Calculations on Ga-P bond breaking by HF(aq) in GaP modeled as a Ga(OH)2(H2O)-PH2 cluster (1 further explicit water, etchant at 1 mol/L, a path on which the metal first binds the new group) with ωB97M-V/SMD//B3LYP-D4 (remark: this method missed its lab check; the metal has fewer neighbors than in many solids, so may react far more easily than its film; the metal may hold too few waters; ωB97M-V's barriers on metals are below measured ones) yield a gas-phase electronic part of the Gibbs energy barrier at 25 °C of 108.2 kJ/mol, a continuum solvation part of the Gibbs energy barrier at 25 °C of -27.2 kJ/mol, a zero-point part of the Gibbs energy barrier at 25 °C of -13.6 kJ/mol, a thermal enthalpy part of the Gibbs energy barrier at 25 °C of -1.9 kJ/mol and an entropic (-TΔS) part of the Gibbs energy barrier at 25 °C of 4.4 kJ/mol.
Calculations on the aqueous cleavage of the Sc-O bond of Sc(OH)F(H2O)-OSc(OH)2(H2O) (a cluster model of Sc2O3) by HCl (3 further explicit waters, etchant at 1 mol/L, its parts already together, a path on which the metal first binds the new group) with ωB97M-V/SMD//B3LYP-D4 (remark: this method missed its lab check; the metal has fewer neighbors than in many solids, so may react far more easily than its film; the metal may hold too few waters; ωB97M-V's barriers on metals are below measured ones; forms with a further bridge, which can be much lower, were left out) yield a gas-phase electronic part of the Gibbs energy barrier at 25 °C of 66.5 kJ/mol, a continuum solvation part of the Gibbs energy barrier at 25 °C of -1.1 kJ/mol, a zero-point part of the Gibbs energy barrier at 25 °C of -10.1 kJ/mol, a thermal enthalpy part of the Gibbs energy barrier at 25 °C of -6.0 kJ/mol and an entropic (-TΔS) part of the Gibbs energy barrier at 25 °C of 11.8 kJ/mol.